1. S–I pair (neutral atoms, isolated), Φ = V/V_C, with V_C the bare-nucleus Coulomb repulsion, lowest electronic state found: scalar-relativistic r²SCAN (remark: not checked against measurements) screening function (1.2 Å apart) 0.00701, screening function (1.3 Å apart) 0.00504, screening function (1.4 Å apart) 0.00349, screening function (1.5 Å apart) 0.00230, screening function (1.6 Å apart) 0.00142, screening function (1.8 Å apart) 0.000318
2. HF/HCl-induced Ge–Si scission in GeH2(SiH3)-SiH3 (a cluster mimicking SiGe) in aqueous medium, with 3 extra waters treated explicitly, 1 mol L⁻¹ preassembled etchant, direct pathway involving no adduct: ωB97M-V/SMD//B3LYP-D4 (remark: this method missed its lab check) Gibbs energy of the reactant complex relative to the separated reactants (25 °C) 30.3 kJ/mol, Gibbs energy of the transition state relative to the separated reactants (Ge-F forms, Ge-Si breaks and 3 H transfers, 25 °C) 172.9 kJ/mol, Gibbs energy of the product complex relative to the separated reactants (25 °C) 14.4 kJ/mol
3. the first transition state in the aqueous cleavage of the Ta-O bond of TaO(OH)2-OTaO(OH)2 (a cluster model of Ta2O5) by acetic acid, 3 further explicit waters, etchant at 1 mol/L, a path on which the metal first binds the new group; at this point: Ta-O forms: ωB97M-V/SMD//B3LYP-D4 Ta-O Wiberg bond order (bond to the leaving group) 0.87, intrinsic atomic orbital charge on the central Ta 1.97 e, intrinsic atomic orbital charge on the leaving O -0.81 e, Ta-O Wiberg bond order (forming bond) 0.04
4. hafnon (hafnium silicate), P–H defect pair (P_Si–H_i), charge 0, Cs symmetry, local vibrational mode: the 5th highest of 6, in a phonon gap: DFT (r2SCAN) share of the mode's kinetic energy (on the defect's P) 0.34, share of the mode's kinetic energy (on an O 1.61 Å from the defect's P, the higher in share of 2 such) 0.19, share of the mode's kinetic energy (on an O 1.61 Å from the defect's P, the lower in share of 2 such) 0.18, share of the mode's kinetic energy (on the defect's H) 0.05, angle of the motion from the c axis (for the defect's P) 90 degrees
5. Ga2O3 in C2/m, β-gallia-type structure, axes b < c < a, β = 104°, in biaxial tension in (100), equal strains in the plane, free along its normal: DFT-PBEsol (remark: not checked against measurements; in r2SCAN an instability sets in before the peak) ideal biaxial strength (first peak of the true stress) 15.5 GPa, engineering biaxial strain at the peak stress 8.8 %
6. H2S on a (2×1)-O overlayer at threefold hollows on W(110), θ_O = 1/2 ML, molecular adsorbate, areal density 0.88 nm⁻²: RPBE (remark: not checked against measurements; at best metastable, as a reacted form is lower in r2SCAN+rVV10) adsorption energy (negative if bound) -0.13 eV
7. wurtzite AlN with Y on 33.3% of the cation sites, (0001) film at -2% biaxial strain, one quasi-random Al32Y16N48 cell: DFT (LDA) (remark: not checked against measurements) lattice constant a 3.258 Å, lattice constant c 5.227 Å
8. amorphous Ga-Zn oxide (Ga:Zn = 1:5), Zn atom (neighbours O at 1.91, 1.97, 2.00 and 2.13 Å; nearest metal Ga at 2.74 Å; 2.55 Å from the defect) at interstitial H (charge +1; as a hydroxyl; nearest metals Zn at 2.4 Å, Zn at 2.5 Å, Zn at 2.5 Å, Zn at 2.6 Å and Zn at 2.6 Å): HSE06 on r²SCAN geometries (remark: such values missed their lab check; a learned potential made the glass; the sign means little, as η is near 1) quadrupole coupling C_Q of ⁶⁷Zn -23.1 MHz, field-gradient asymmetry η 0.88